Simulation summary

Al2FeLi3O6 in No. 12 was studied in HSE06, where its calculated energy gap equals 3.80 eV.
NbCs6F12 in No. 148 was studied in HSE06, where its calculated energy gap equals 0.00 eV.
Y3Si2O8Cl in No. 62 was studied in HSE06, where its calculated energy gap equals 6.32 eV.
Within HSE06, Ba3H5Br in No. 63 is found to have a calculated energy gap of 3.56 eV.
ZnY2O4 in No. 227 was studied in HSE06, where its calculated energy gap equals 4.25 eV.
MoW3Te4Se4 in No. 156 was studied in r2SCAN+rVV10, where its calculated energy gap equals 0.63 eV.
Within HSE06, SrTi4(PO4)6 in R-3 is found to have a calculated energy gap of 4.68 eV.
Within r2SCAN+rVV10, PbAg2F6 in No. 2 is found to have a calculated energy gap of 0.86 eV.